An O atom (neighbours Ga at 1.81 Å (which has 3 O), Ga at 1.88 Å (4 O), In at 2.19 Å (5 O); 2.78 Å from the defect) at an O vacancy (charge +1; the missing O was bonded to 3 Ga; nearest metals Ga at 1.7 Å, Ga at 2.1 Å, Ga at 2.4 Å, Ga at 3.4 Å and In at 3.6 Å) in amorphous InGaZnO_x (In/Ga/Zn molar ratio 1/4/1) was studied in HSE06 on r²SCAN geometries (remark: not checked against measurements; a learned potential made the glass; this form is never the stable one in HSE06), where its ¹⁷O isotropic hyperfine coupling constant equals -43.0 MHz, its ¹⁷O hyperfine principal value (smallest in magnitude) equals -29.4 MHz, its principal ¹⁷O HFCC (middle in magnitude) equals -30.0 MHz and its oxygen-17 principal hyperfine parameter A of largest magnitude equals -69.4 MHz.
Within DFT-r2SCAN, an O atom (neighbours Ga at 1.85 Å (which has 4 O), Zn at 2.07 Å (5 O), In at 2.09 Å (5 O); 2.71 Å from the defect) at an O vacancy (charge +1; the missing O was bonded to 2 In, 1 Ga and 1 Zn; nearest metals In at 2.1 Å, Zn at 2.2 Å, In at 2.4 Å, Ga at 3.0 Å and Zn at 3.1 Å) in amorphous In-Ga-Zn oxide (In:Ga:Zn = 1:3:2) (remark: not checked against measurements; a learned potential made the glass; this form is never the stable one in HSE06) is found to have a ¹⁷O isotropic hyperfine coupling constant of -84.0 MHz, a ¹⁷O hyperfine principal value (smallest in magnitude) of -76.0 MHz, a principal ¹⁷O HFCC (middle in magnitude) of -76.0 MHz and an oxygen-17 principal hyperfine parameter A of largest magnitude of -101 MHz.
Within LAK on r²SCAN geometries, an O atom (neighbours Zn at 1.90 Å (which has 4 O), In at 2.09 Å (5 O), In at 2.10 Å (6 O); 2.92 Å from the defect) at an O vacancy (charge +1; the missing O was bonded to 2 In and 1 Zn; nearest metals In at 2.1 Å, In at 2.1 Å, Zn at 2.7 Å, Zn at 3.6 Å and Zn at 3.7 Å) in low-density amorphous InGaZnO4 (5.53 g/cm³) (remark: not checked against measurements; a learned potential made the glass; it may ionize in a larger cell; this form is never the stable one in HSE06) is found to have a ¹⁷O isotropic hyperfine coupling constant of -60.8 MHz, a ¹⁷O hyperfine principal value (smallest in magnitude) of -54.0 MHz, a principal ¹⁷O HFCC (middle in magnitude) of -54.6 MHz and an oxygen-17 principal hyperfine parameter A of largest magnitude of -73.7 MHz.
An O atom (neighbours Zn at 1.93 Å (which has 3 O), In at 2.04 Å (5 O), In at 2.09 Å (5 O); 3.02 Å from the defect) at an O vacancy (charge +1; the missing O was bonded to 1 In and 3 Zn; nearest metals Zn at 1.5 Å, Zn at 2.1 Å, In at 2.5 Å, Zn at 3.5 Å and Ga at 3.6 Å) in amorphous InGaZnO_x (In/Ga/Zn molar ratio 2/1/2) was studied in LAK on r²SCAN geometries (remark: not checked against measurements; a learned potential made the glass; it may ionize in a larger cell; this form is never the stable one in HSE06), where its ¹⁷O isotropic hyperfine coupling constant equals -29.6 MHz, its ¹⁷O hyperfine principal value (smallest in magnitude) equals -22.7 MHz, its principal ¹⁷O HFCC (middle in magnitude) equals -23.0 MHz and its oxygen-17 principal hyperfine parameter A of largest magnitude equals -43.0 MHz.
An O atom (neighbours Ga at 1.91 Å (which has 3 O), Zn at 1.95 Å (4 O), Ga at 1.96 Å (5 O), Zn at 2.04 Å (4 O); 2.73 Å from the defect) at an O vacancy (charge +1; the missing O was bonded to 1 In, 1 Ga and 1 Zn; nearest metals Ga at 2.0 Å, Zn at 2.2 Å, In at 2.3 Å, In at 2.9 Å and Zn at 3.2 Å) in amorphous InGaZnO_x (In/Ga/Zn molar ratio 2/1/3) was studied in HSE06 on r²SCAN geometries (remark: not checked against measurements; a learned potential made the glass; this form is never the stable one in HSE06), where its ¹⁷O isotropic hyperfine coupling constant equals -43.9 MHz, its ¹⁷O hyperfine principal value (smallest in magnitude) equals -35.5 MHz, its principal ¹⁷O HFCC (middle in magnitude) equals -35.7 MHz and its oxygen-17 principal hyperfine parameter A of largest magnitude equals -60.6 MHz.
An O atom (neighbours Zn at 1.98 Å (which has 4 O), Zn at 2.03 Å (4 O), In at 2.11 Å (3 O), In at 2.34 Å (5 O); 3.35 Å from the defect) at an O vacancy holding one H (charge 0; as H on metal; the missing O was bonded to 1 In and 2 Zn; nearest metals In at 1.7 Å, Zn at 2.2 Å, Zn at 2.5 Å, Zn at 2.6 Å and Zn at 3.1 Å) in amorphous In-Zn oxide (In:Zn = 1:5) was studied in HSE06 on r²SCAN geometries (remark: not checked against measurements; a learned potential made the glass; this form is never the stable one in HSE06), where its ¹⁷O isotropic hyperfine coupling constant equals -22.7 MHz, its ¹⁷O hyperfine principal value (smallest in magnitude) equals -11.9 MHz, its principal ¹⁷O HFCC (middle in magnitude) equals -12.3 MHz and its oxygen-17 principal hyperfine parameter A of largest magnitude equals -43.9 MHz.
An O atom (neighbours Zn at 1.90 Å (which has 4 O), Zn at 2.06 Å (4 O), In at 2.23 Å (6 O), Zn at 2.26 Å (4 O); H at 2.28 Å; 2.28 Å from the defect) with the most spin in its sphere at interstitial H (charge 0; as H on metal; nearest metals Zn at 1.7 Å, Zn at 1.8 Å, In at 2.8 Å, Zn at 2.9 Å and Zn at 3.3 Å) in indium zinc oxide (amorphous, 1 In per 2 Zn) was studied in LAK on r²SCAN geometries (remark: a learned potential made the glass; the structure isn't a minimum in HSE06; this form is never the stable one in HSE06), where its ¹⁷O isotropic hyperfine coupling constant equals -60.0 MHz, its ¹⁷O hyperfine principal value (smallest in magnitude) equals -20.0 MHz, its principal ¹⁷O HFCC (middle in magnitude) equals -21.0 MHz and its oxygen-17 principal hyperfine parameter A of largest magnitude equals -139 MHz.
Within DFT-r2SCAN, an O atom (neighbours Ga at 1.89 Å (which has 4 O), Ga at 1.90 Å (3 O), Zn at 2.22 Å (4 O), Zn at 2.32 Å (5 O); 2.78 Å from the defect) at an O vacancy (charge +1; the missing O was bonded to 2 Ga and 1 Zn; nearest metals Ga at 1.8 Å, Zn at 2.2 Å, Ga at 2.3 Å, Zn at 3.1 Å and Ga at 3.1 Å) in amorphous In-Ga-Zn oxide (In:Ga:Zn = 1:3:6) (remark: not checked against measurements; a learned potential made the glass; it may ionize in a larger cell; this form is never the stable one in HSE06) is found to have a ¹⁷O isotropic hyperfine coupling constant of -82.0 MHz, a ¹⁷O hyperfine principal value (smallest in magnitude) of -69.0 MHz, a principal ¹⁷O HFCC (middle in magnitude) of -70.0 MHz and an oxygen-17 principal hyperfine parameter A of largest magnitude of -108 MHz.
An O atom (neighbours Ga at 1.84 Å (which has 3 O), Zn at 1.92 Å (4 O), Zn at 2.16 Å (4 O); 3.21 Å from the defect) at an O vacancy (charge +1; the missing O was bonded to 1 Ga and 3 Zn; nearest metals Ga at 1.6 Å, Zn at 2.3 Å, Zn at 2.4 Å, Zn at 2.5 Å and Ga at 3.5 Å) in gallium zinc oxide (amorphous, 1 Ga per 2 Zn) was studied in DFT-r2SCAN (remark: not checked against measurements; a learned potential made the glass; this form is never the stable one in HSE06), where its ¹⁷O isotropic hyperfine coupling constant equals -37.4 MHz, its ¹⁷O hyperfine principal value (smallest in magnitude) equals -24.8 MHz, its principal ¹⁷O HFCC (middle in magnitude) equals -25.1 MHz and its oxygen-17 principal hyperfine parameter A of largest magnitude equals -62.5 MHz.
An O atom (neighbours Ga at 1.81 Å (which has 4 O), Ga at 1.84 Å (3 O), Zn at 2.03 Å (5 O); 3.06 Å from the defect) at an O vacancy holding one H (charge 0; as H on metal; the missing O was bonded to 2 Ga and 1 Zn; nearest metals Ga at 1.8 Å, Ga at 2.0 Å, Zn at 2.4 Å, Ga at 3.6 Å and Ga at 3.7 Å) in gallium zinc oxide (amorphous, 1 Ga per 1 Zn) was studied in LAK on r²SCAN geometries (remark: not checked against measurements; a learned potential made the glass; this form is never the stable one in HSE06), where its ¹⁷O isotropic hyperfine coupling constant equals -43.8 MHz, its ¹⁷O hyperfine principal value (smallest in magnitude) equals -32.8 MHz, its principal ¹⁷O HFCC (middle in magnitude) equals -33.2 MHz and its oxygen-17 principal hyperfine parameter A of largest magnitude equals -65.4 MHz.
Within HSE06 on r²SCAN geometries, an O atom (neighbours Zn at 1.97 Å (which has 4 O), Zn at 2.04 Å (4 O), Zn at 2.07 Å (4 O), In at 2.12 Å (4 O); 3.04 Å from the defect) at an O vacancy (charge +1; the missing O was bonded to 4 In; nearest metals In at 2.1 Å, In at 2.3 Å, In at 2.4 Å, In at 2.4 Å and Zn at 3.3 Å) in indium zinc oxide (amorphous, 1 In per 1 Zn) (remark: not checked against measurements; a learned potential made the glass; it may ionize in a larger cell; this form is never the stable one in HSE06) is found to have a ¹⁷O isotropic hyperfine coupling constant of -57.4 MHz, a ¹⁷O hyperfine principal value (smallest in magnitude) of -48.0 MHz, a principal ¹⁷O HFCC (middle in magnitude) of -48.1 MHz and an oxygen-17 principal hyperfine parameter A of largest magnitude of -76.0 MHz.
An O atom (neighbours Ga at 1.87 Å (which has 4 O), Ga at 1.90 Å (4 O), Ga at 2.13 Å (4 O); 2.45 Å from the defect) at an O vacancy (charge +1; the missing O was bonded to 3 Ga; nearest metals Ga at 1.8 Å, Ga at 1.9 Å, Ga at 2.6 Å, Ga at 3.1 Å and Ga at 3.5 Å) in glassy Ga2O3 was studied in DFT-r2SCAN (remark: not checked against measurements; a learned potential made the glass; this form is never the stable one in HSE06), where its ¹⁷O isotropic hyperfine coupling constant equals -111 MHz, its ¹⁷O hyperfine principal value (smallest in magnitude) equals -102 MHz, its principal ¹⁷O HFCC (middle in magnitude) equals -102 MHz and its oxygen-17 principal hyperfine parameter A of largest magnitude equals -130 MHz.
Within HSE06 on r²SCAN geometries, an O atom (neighbours Ga at 1.86 Å (which has 4 O), In at 2.12 Å (5 O), In at 2.28 Å (6 O), In at 2.56 Å (6 O); 2.75 Å from the defect) at an O vacancy (charge +1; the missing O was bonded to 2 In and 2 Ga; nearest metals Ga at 2.1 Å, In at 2.2 Å, In at 2.2 Å, Ga at 2.6 Å and Ga at 3.1 Å) in indium gallium oxide (amorphous, 1 In per 5 Ga) (remark: not checked against measurements; a learned potential made the glass; this form is never the stable one in HSE06) is found to have a ¹⁷O isotropic hyperfine coupling constant of -83.8 MHz, a ¹⁷O hyperfine principal value (smallest in magnitude) of -75.6 MHz, a principal ¹⁷O HFCC (middle in magnitude) of -76.1 MHz and an oxygen-17 principal hyperfine parameter A of largest magnitude of -99.6 MHz.
Within DFT-r2SCAN, an O atom (neighbours Ga at 1.82 Å (which has 3 O), Ga at 1.88 Å (4 O), Zn at 2.01 Å (4 O); 1.62 Å from the defect) at an O vacancy (charge +1; the missing O was bonded to 3 Ga; nearest metals Ga at 1.5 Å, Ga at 2.2 Å, Ga at 2.6 Å, Zn at 3.3 Å and Ga at 3.3 Å) in amorphous Ga-Zn oxide (Ga:Zn = 2:1) (remark: not checked against measurements; a learned potential made the glass; this form is never the stable one in HSE06) is found to have a ¹⁷O isotropic hyperfine coupling constant of -49.3 MHz, a ¹⁷O hyperfine principal value (smallest in magnitude) of -39.0 MHz, a principal ¹⁷O HFCC (middle in magnitude) of -39.4 MHz and an oxygen-17 principal hyperfine parameter A of largest magnitude of -69.4 MHz.
Within HSE06 on r²SCAN geometries, an O atom (neighbours In at 2.09 Å (which has 4 O), In at 2.11 Å (5 O), Zn at 2.16 Å (4 O), In at 2.25 Å (6 O); 3.73 Å from the defect) at an O vacancy holding one H (charge 0; as H on metal; the missing O was bonded to 1 In and 2 Zn; nearest metals Zn at 1.8 Å, Zn at 1.8 Å, In at 2.6 Å, Ga at 3.3 Å and Ga at 3.7 Å) in amorphous InGaZnO_x (In/Ga/Zn molar ratio 1/2/1) (remark: not checked against measurements; a learned potential made the glass; this form is never the stable one in HSE06) is found to have a ¹⁷O isotropic hyperfine coupling constant of -64.2 MHz, a ¹⁷O hyperfine principal value (smallest in magnitude) of -51.0 MHz, a principal ¹⁷O HFCC (middle in magnitude) of -51.3 MHz and an oxygen-17 principal hyperfine parameter A of largest magnitude of -90.2 MHz.
Within HSE06 on r²SCAN geometries, an O atom (neighbours Ga at 1.83 Å (which has 3 O), Zn at 1.99 Å (4 O), Zn at 2.06 Å (4 O), Zn at 2.11 Å (4 O); 3.25 Å from the defect) at an O vacancy (charge +1; the missing O was bonded to 1 Ga and 3 Zn; nearest metals Ga at 1.8 Å, Zn at 2.3 Å, Zn at 2.3 Å, Zn at 2.4 Å and Zn at 3.5 Å) in gallium zinc oxide (amorphous, 1 Ga per 5 Zn) (remark: not checked against measurements; a learned potential made the glass; this form is never the stable one in HSE06) is found to have a ¹⁷O isotropic hyperfine coupling constant of -28.8 MHz, a ¹⁷O hyperfine principal value (smallest in magnitude) of -20.3 MHz, a principal ¹⁷O HFCC (middle in magnitude) of -20.8 MHz and an oxygen-17 principal hyperfine parameter A of largest magnitude of -45.2 MHz.
An O atom (neighbours Ga at 2.02 Å (which has 5 O), In at 2.05 Å (4 O), In at 2.10 Å (5 O); 2.67 Å from the defect) at an O vacancy (charge +1; the missing O was bonded to 4 In; nearest metals In at 1.9 Å, In at 2.1 Å, In at 2.3 Å, In at 2.5 Å and Ga at 3.4 Å) in amorphous In-Ga oxide (In:Ga = 2:1) was studied in LAK on r²SCAN geometries (remark: not checked against measurements; a learned potential made the glass; it may ionize in a larger cell; this form is never the stable one in HSE06), where its ¹⁷O isotropic hyperfine coupling constant equals -61.7 MHz, its ¹⁷O hyperfine principal value (smallest in magnitude) equals -48.8 MHz, its principal ¹⁷O HFCC (middle in magnitude) equals -48.9 MHz and its oxygen-17 principal hyperfine parameter A of largest magnitude equals -87.3 MHz.
Within DFT-r2SCAN, an O atom (neighbours Ga at 1.81 Å (which has 4 O), Ga at 1.84 Å (4 O), Ga at 2.12 Å (5 O); H at 2.09 Å; 2.09 Å from the defect) at interstitial H (charge 0; as H on metal; nearest metals Ga at 2.0 Å, Ga at 2.1 Å, Ga at 2.3 Å, Ga at 2.5 Å and Ga at 3.0 Å) in gallium zinc oxide (amorphous, 5 Ga per 1 Zn) (remark: a learned potential made the glass; this form is never the stable one in HSE06) is found to have a ¹⁷O isotropic hyperfine coupling constant of -50.0 MHz, a ¹⁷O hyperfine principal value (smallest in magnitude) of -23.0 MHz, a principal ¹⁷O HFCC (middle in magnitude) of -24.0 MHz and an oxygen-17 principal hyperfine parameter A of largest magnitude of -101 MHz.
An O atom (neighbours Ga at 1.89 Å (which has 5 O), In at 2.07 Å (5 O), In at 2.19 Å (5 O); 2.36 Å from the defect) at an O vacancy (charge +1; the missing O was bonded to 1 In and 2 Ga; nearest metals Ga at 1.8 Å, Ga at 1.9 Å, In at 2.0 Å, Ga at 3.0 Å and Ga at 3.3 Å) in indium gallium oxide (amorphous, 1 In per 2 Ga) was studied in DFT-r2SCAN (remark: not checked against measurements; a learned potential made the glass; this form is never the stable one in HSE06), where its ¹⁷O isotropic hyperfine coupling constant equals -85.0 MHz, its ¹⁷O hyperfine principal value (smallest in magnitude) equals -73.0 MHz, its principal ¹⁷O HFCC (middle in magnitude) equals -75.0 MHz and its oxygen-17 principal hyperfine parameter A of largest magnitude equals -108 MHz.
An O atom (neighbours Zn at 1.95 Å (which has 4 O), Zn at 1.98 Å (5 O), In at 2.16 Å (6 O), Zn at 2.17 Å (5 O); H at 2.28 Å; 2.28 Å from the defect) at interstitial H (charge 0; as H on metal; nearest metals Zn at 1.7 Å, Zn at 2.3 Å, In at 2.7 Å, Ga at 2.7 Å and Zn at 3.0 Å) in amorphous In-Ga-Zn oxide (In:Ga:Zn = 1:1:2) was studied in HSE06 on r²SCAN geometries (remark: a learned potential made the glass; this form is never the stable one in HSE06), where its ¹⁷O isotropic hyperfine coupling constant equals -37.0 MHz, its ¹⁷O hyperfine principal value (smallest in magnitude) equals -7.0 MHz, its principal ¹⁷O HFCC (middle in magnitude) equals -8.0 MHz and its oxygen-17 principal hyperfine parameter A of largest magnitude equals -95.0 MHz.
Within LAK on r²SCAN geometries, an O atom (neighbours Zn at 1.94 Å (which has 4 O), Zn at 2.00 Å (4 O), In at 2.11 Å (4 O); 3.22 Å from the defect) at an O vacancy (charge +1; the missing O was bonded to 2 In and 2 Zn; nearest metals Zn at 1.7 Å, In at 2.1 Å, Zn at 2.3 Å, In at 2.4 Å and In at 3.8 Å) in amorphous InGaZnO_x (In/Ga/Zn molar ratio 3/1/1) (remark: not checked against measurements; a learned potential made the glass; it may ionize in a larger cell; this form is never the stable one in HSE06) is found to have a ¹⁷O isotropic hyperfine coupling constant of -74.0 MHz, a ¹⁷O hyperfine principal value (smallest in magnitude) of -59.0 MHz, a principal ¹⁷O HFCC (middle in magnitude) of -59.0 MHz and an oxygen-17 principal hyperfine parameter A of largest magnitude of -104 MHz.
Within HSE06 on r²SCAN geometries, an O atom (neighbours In at 2.13 Å (which has 4 O), In at 2.13 Å (5 O), In at 2.30 Å (4 O), In at 2.45 Å (6 O); 2.48 Å from the defect) at an O vacancy (charge +1; the missing O was bonded to 3 In and 1 Zn; nearest metals In at 1.7 Å, Zn at 2.4 Å, In at 2.7 Å, In at 2.9 Å and In at 2.9 Å) in indium zinc oxide (amorphous, 5 In per 1 Zn) (remark: not checked against measurements; a learned potential made the glass; it may ionize in a larger cell; this form is never the stable one in HSE06) is found to have a ¹⁷O isotropic hyperfine coupling constant of -120 MHz, a ¹⁷O hyperfine principal value (smallest in magnitude) of -110 MHz, a principal ¹⁷O HFCC (middle in magnitude) of -110 MHz and an oxygen-17 principal hyperfine parameter A of largest magnitude of -141 MHz.
An O atom (neighbours Ga at 1.84 Å (which has 3 O), Ga at 1.88 Å (4 O), In at 2.48 Å (6 O); 3.01 Å from the defect) at an O vacancy (charge +1; the missing O was bonded to 1 In and 2 Ga; nearest metals Ga at 1.8 Å, In at 2.3 Å, Ga at 2.6 Å, Ga at 3.4 Å and Ga at 3.8 Å) in amorphous InGaZnO_x (In/Ga/Zn molar ratio 2/3/1) was studied in DFT-r2SCAN (remark: not checked against measurements; a learned potential made the glass; this form is never the stable one in HSE06), where its ¹⁷O isotropic hyperfine coupling constant equals -46.2 MHz, its ¹⁷O hyperfine principal value (smallest in magnitude) equals -32.8 MHz, its principal ¹⁷O HFCC (middle in magnitude) equals -33.3 MHz and its oxygen-17 principal hyperfine parameter A of largest magnitude equals -72.4 MHz.
An O atom (neighbours Zn at 1.93 Å (which has 4 O), In at 2.13 Å (5 O), In at 2.22 Å (6 O), In at 2.61 Å (5 O); 2.62 Å from the defect) at an O vacancy (charge +1; the missing O was bonded to 2 In and 2 Zn; nearest metals Zn at 1.8 Å, Zn at 1.9 Å, In at 2.0 Å, In at 2.4 Å and Ga at 3.7 Å) in amorphous In-Ga-Zn oxide (In:Ga:Zn = 2:1:1) was studied in LAK on r²SCAN geometries (remark: not checked against measurements; a learned potential made the glass; it may ionize in a larger cell; this form is never the stable one in HSE06), where its ¹⁷O isotropic hyperfine coupling constant equals -92.0 MHz, its ¹⁷O hyperfine principal value (smallest in magnitude) equals -81.0 MHz, its principal ¹⁷O HFCC (middle in magnitude) equals -81.0 MHz and its oxygen-17 principal hyperfine parameter A of largest magnitude equals -113 MHz.